{"formula": "one Cu atom on free-standing monolayer h-BN with a four-atom hole (one N and its three neighbours) whose 6 rim atoms each carry one H", "xc": "r²SCAN+rVV10", "remark": "this method missed its lab check", "binding energy at the most stable site, relative to the free atom (positive = bound) [eV]": 0.66, "transition-state energy relative to the isolated atom, for passage through the sheet [eV]": -0.01, "ΔE at the most stable site vs. bulk Cu [eV]": 3.47, "ETS for penetration vs. bulk Cu [eV]": 4.13, "lowest-energy-site energy with respect to an adatom on the pristine monolayer [eV]": -0.08, "saddle-point energy for permeation through the sheet, relative to an adatom on the pristine sheet [eV]": 0.57}
{"formula": "hydroxyl-covered (0001) face of alpha-Al2O3 bearing 15.3 bridged OH groups per square nanometre", "case": "C atom (in C2F3O2; bonded to 3 F and C) of the adsorbed product of the step OH* + CF3COOH → O2CCF3* + H2O, coverage 0.73 per nm²", "xc": "r²SCAN ΔSCF on r²SCAN+rVV10 geometries", "remark": "its lab check passed, but had no case like this; the product may have lower forms", "C 1s BE (vs. E_vac of the adsorbate-free surface, one-point calibration to experiment) [eV]": 296.84}
{"formula": "VN", "sg": "P-6m2", "case": "ruthenium dopant on a nitrogen site", "xc": "DFT (r2SCAN)", "remark": "not checked against measurements", "solution energy of Ru relative to bulk Ru and N2 [eV]": 9.81}
{"formula": "the gas-phase dissociative electron attachment e⁻ + FeO → Fe⁻ + O", "xc": "r²SCAN-D4//ωB97X-D3(BJ)", "remark": "not checked against measurements", "0 K thermochemical threshold energy [eV]": 4.48}
{"formula": "amorphous indium zinc oxide with an atomic In:Zn ratio of 1:5", "case": "O atom (bonded to 2 In and 2 Zn at 1.95 to 2.30 Å), defect-free, quenched sample 1", "xc": "r²SCAN with semicore states", "remark": "such values missed their lab check; a learned potential made the glass", "electric quadrupole coupling constant C_Q of the O-17 nucleus [MHz]": 2.50}
{"formula": "dissociation of adsorbed WF2 into adsorbed WF and F on W(110)", "xc": "optB88-vdW//rev-vdW-DF2", "remark": "the same calculation in rev-vdW-DF2 missed its lab check", "ETS − EIS, with the adsorbed reactant as initial state [eV]": 0.71}
{"formula": "reaction Mo((CH3)3CN)(NH3)* → Mo((CH3)3CN)* + NH3* on Mo/N-terminated β-Mo2N(001)", "xc": "rev-vdW-DF2", "d(Mo–N) at the transition state for the bond being cleaved [angstrom]": 2.67, "magnitude of the TS imaginary frequency with the slab atoms held fixed [cm⁻¹]": 175, "q_ads(TS), net Bader charge [e]": -0.26, "ZPE(TS) − ZPE(reactant state) [eV]": -0.06}
{"formula": "the aqueous cleavage of the Si-C bond of Si(OSiH3)3-CH3 (a cluster model of a low-k organosilicate) by OH⁻ with N(CH3)4⁺", "case": "3 further explicit waters, etchant at 1 mol/L, its parts already together, associative path", "xc": "LC-ωPBE-D3(BJ)/SMD//B3LYP-D4", "remark": "this method missed its lab check", "G_rel of the reactant complex (RC) at 25 °C, with the infinitely separated reactants set to zero [kJ mol⁻¹]": 33.7, "Gibbs energy of activation Δ‡G for TS1 measured from the isolated reactants (formation of the Si-O bond, 25 °C) [kJ mol⁻¹]": 58.5, "G(adduct intermediate) − G(separated reactants) at 25 °C [kJ mol⁻¹]": 20.2, "ΔG of TS2 vs. separated reactants (Si–C cleavage + H transfer, 25 °C) [kJ mol⁻¹]": 138.2, "G_rel of the product complex (25 °C, reference: infinitely separated reactants) [kJ mol⁻¹]": -106.0}